{"formula": "Re3Fe3Pt2", "sg": "Amm2", "xc": "PBE", "remark": "doubtful: it includes the strain energy of another functional's geometry", "formation energy [eV/atom]": -0.04}
{"formula": "hexagonal Ni2In", "xc": "PBEsol", "formation energy [eV/atom]": -0.05}
{"formula": "Sc2Al3B3N8", "sg": "Pm", "xc": "MACE-MPA-0 (machine-learned potential)", "formation energy [eV/atom]": -1.10}
{"formula": "YAlN2", "sg": "P3m1", "xc": "LDA", "remark": "doubtful: it includes the strain energy of another functional's geometry", "formation energy [eV/atom]": -1.58}
{"formula": "Pb3Sn2S5", "sg": "C2/m", "xc": "rSCAN", "remark": "doubtful: it includes the strain energy of another functional's geometry", "formation energy [eV/atom]": -0.57}
{"formula": "Ta3S4", "sg": "P6_3/m", "xc": "SevenNet-l3i5 (machine-learned potential)", "formation energy [eV/atom]": -1.05}
{"formula": "Ni2AsBr", "sg": "P-6m2", "xc": "r2SCAN", "formation energy [eV/atom]": -0.14}
{"formula": "SrCaRh3O8", "sg": "R3m", "xc": "revPBE", "remark": "doubtful: it includes the strain energy of another functional's geometry", "formation energy [eV/atom]": -1.48}
{"formula": "Hf4C3N", "sg": "R-3m", "xc": "PBEsol", "formation energy [eV/atom]": -1.30}
{"formula": "bismuth dioxide", "sg": "P4_2/mnm", "case": "rutile-type starting structure", "xc": "r²SCAN+rVV10", "formation energy [eV/atom]": -1.13}
{"formula": "W3SiC4", "sg": "P-43m", "xc": "LDA", "remark": "doubtful: it includes the strain energy of another functional's geometry", "formation energy [eV/atom]": 0.48}
{"formula": "BaSrRu2O6", "sg": "Fm-3m", "xc": "PBE", "remark": "doubtful: it includes the strain energy of another functional's geometry", "formation energy [eV/atom]": -1.73}